Computed values

amorphous InGaZnO4 of low density (4.75 g/cm³), O atom (neighbours Ga at 1.86 Å (which has 4 O), Ga at 1.87 Å (4 O), In at 2.17 Å (5 O); 2.55 Å from the defect) at an O vacancy (charge +2; the missing O was bonded to 3 In and 1 Ga; nearest metals In at 2.0 Å, In at 2.2 Å, Ga at 2.4 Å, In at 2.8 Å and Zn at 3.6 Å) by HSE06 ΔSCF on r2SCAN geometries (remark: not checked against measurements; a learned potential made the glass; includes a lasting rearrangement of the glass; without the cell's charged background, about 0.2 eV higher per unit of positive charge) -> core-level O 1s binding-energy shift (relative to its element's mean in the defect-free film) 0.64 eV
wurtzite Al0.67Sc0.33N with 4.17% Zn on the cation sublattice and 4.17% O on the anion sublattice, stress-free, one quasi-random Al30Sc16Zn2N46O2 cell, uniform polarization reversal through the layered hexagonal structure by r2SCAN+rVV10 (remark: this method missed its lab check; real films switch at far lower fields) -> intrinsic coercive field from the path's steepest slope (forward) 12.1 MV/cm, intrinsic coercive field from the path's steepest slope (backward) 12.2 MV/cm
pristine (111) facet of Ni, ordered monolayer of the thiol C18H38S (R-SH → RS* + ½ H2, R = octadecyl), 5.5 molecules per nm², 2 per cell by BEEF-vdW on rev-vdW-DF2 geometries (remark: not checked against measurements; uncertain by about 0.2 μB) -> change in the ferromagnetic slab's spin moment on coating -0.3 μB per molecule
amorphous In-Ga oxide (In:Ga = 1:2), In atom (bonded to 6 O; to 5 O without the defect; 3.23 Å from the defect) at an O vacancy (charge +2; the missing O was bonded to 3 Ga; nearest metals Ga at 2.0 Å, Ga at 2.1 Å, Ga at 2.2 Å, In at 3.2 Å and Ga at 3.7 Å) by HSE06 on r2SCAN geometries (remark: such values missed their lab check, which had only other elements; a learned potential made the glass; includes a lasting rearrangement of the glass; the sign means little, as η is near 1) -> quadrupole coupling C_Q of ¹¹⁵In -317 MHz
diamond cubic Si (Fd-3m), N on Si's site next to interstitial O, net spin 0 μB at charge +1 and 1 μB at charge 0 by HSE06 (remark: other motions may carry the capture; the carrier moves to other atoms on the way, and a lower barrier may exist; one vibration describes it poorly; such barriers missed their lab check, and real ones can be far lower) -> Marcus capture barrier (electron capture at charge +1) 0.10 eV
aqueous Si–Si bond cleavage in SiF3-SiH3 (a cluster model of silicon) by H2O with the assistance of NH3, 3 further explicit waters, etchant at 1 mol/L, associative path by LC-ωPBE-D3(BJ)/SMD//B3LYP-D4 (remark: this method missed its lab check) -> Gibbs energy barrier at 25 °C (largest rise from the reactants or any minimum reached first) 91.1 kJ/mol, log10 of the Eyring rate per bond in s⁻¹ (25 °C, 1 mol/L of etchant) -3.2
carbon interstitial (C_i) in the vicinity of the SiO2–4H-SiC(1-100) interface, 1.2 Å into the amorphous SiO2 from interface 2, bonded to 1 C + 3 Si at charge +2, bonded to 4 Si at charge -2, Fermi level at the VBM of 4H-SiC, against graphite by HISS (remark: one site in one model; includes a wider rearrangement of the stack; its rebonding leaves an atom further out short of a bond; the defect moves or rebonds away from this site; its depth differs with its charge; not checked against measurements) -> formation energy (charge +2) 0.84 eV
zincblende gallium monoarsenide (F-43m), C–vacancy complex (C_As–V_Ga), net spin 0 μB at charge 0 and 1 μB at charge -1, in a metastable form at charge -1 by HISS + one-dimensional multiphonon theory with HSE06 coupling (remark: the same atoms are lower as another defect; the pair isn't bound at some charges; such values missed their lab check badly, and real capture can be far faster) -> direct multiphonon capture cross-section at 300 K (electron capture at charge 0) 4e-15 cm²
amorphous SiO2 with 4.1 F per nm², band of the Si-F stretch of F bonded to Si (4 modes per cell), 1.5 nm² cell by rev-vdW-DF2 (remark: such values missed their lab check in r2SCAN+rVV10; one small patch, and a learned potential made the glass) -> harmonic wavenumber (intensity-weighted mean) 923 cm-1
the reaction MoOCl4* → MoCl4* + O* on Mo(321) precovered with 7.2 CH3 per nm², 1.11 nm² cell by optB88-vdW//rev-vdW-DF2 (remark: the same calculation in rev-vdW-DF2 missed its lab check on clean surfaces' barriers; the barrier may be too high, as the path starts above the reactants' lowest state; the layer rearranges into a higher form than its reference, and a lower one may exist; the search may have missed a lower arrangement of the layer; any barrier to entering the layer is left out) -> energy of the transition state relative to the gas-phase reactant -1.54 eV
polar orthorhombic (Pca21) HfO2 with Sc on 12.5% of the cation sites and compensating vacancies on 3.12% of the O sites, clamped to the polar phase's (111) plane at 0% biaxial strain, in its own lowest orientation, one quasi-random Hf28Sc4O62 cell by r2SCAN+rVV10 -> mean Bader charge of Sc 2.12 e, mean Bader charge of Hf 2.72 e, mean Bader charge of O -1.37 e
amorphous oxide with a metal composition of In:Ga:Zn = 3:1:1, H atom (of a hydroxyl; nearest O at 0.994 and 1.65 Å; its O has In at 2.18 Å (which has 6 O), In at 2.21 Å (6 O), In at 2.44 Å (6 O)) at interstitial H (charge +1; as a hydroxyl; nearest metals Zn at 2.2 Å, In at 2.4 Å, In at 2.6 Å, Ga at 2.6 Å and In at 2.9 Å) by r²SCAN (remark: such values missed their lab check, which had only other elements; a learned potential made the glass) -> quadrupole coupling C_Q of ²H 0.199 MHz, field-gradient asymmetry η 0.13
pristine copper (111) substrate, Br atom (bonded to 3 Cu of the surface) of reacted SiH2Br2 (split into BrH2Si (on Cu) and Br (on Cu)), coverage 1.14 per nm² by r2SCAN+rVV10 (remark: other products may be lower) -> shortest bond length Br-Cu (to the surface) 2.48 Å, longest bond length Br-Cu (to the surface) 2.53 Å, height above the adsorbate-free surface's top heavy atom 2.0 Å
pristine aluminum (111) substrate, Cl atom (bonded to Si) of intact adsorbed SiHCl3, coverage 0.91 per nm² by r2SCAN+rVV10 (remark: partly dissociated, with a bond stretched by over 18%; at best metastable, as a reacted form is lower) -> bond length Cl-Si 2.07 Å, height above the adsorbate-free surface's top heavy atom 4.1 Å
amorphous In-Ga-Zn oxide (In:Ga:Zn = 3:2:1), Ga atom (bonded to 4 O; 2.61 Å from the defect) at interstitial H (charge -1; as a hydroxyl; nearest metals In at 2.5 Å, In at 2.6 Å, Ga at 2.6 Å, In at 2.6 Å and In at 2.8 Å) by r²SCAN (remark: not checked against measurements; a learned potential made the glass; it may ionize in a larger cell; metals trap two of the electrons, and in HSE06 such forms are almost never as stable as charge +1; without the cell's charged background, about 0.2 eV higher per unit of positive charge; with the core hole its sign may differ) -> initial-state Ga 1s binding-energy shift (relative to its element's mean in the defect-free film) 0.15 eV, initial-state Ga 1s binding-energy shift (relative to the same atom without the defect) 0.09 eV
hexagonal La2O3 (P-3m1), Sn on La's site, charge -2, spin 1/2, about C1 symmetry, nucleus: La with 7 O at 2.34 to 3.05 Å, 3.67 Å from the atom with the most spin by PBEsol on HSE06 geometries (remark: this charge is never the stable one) -> net spin on the atom (in its Voronoi cell) 0.056 electrons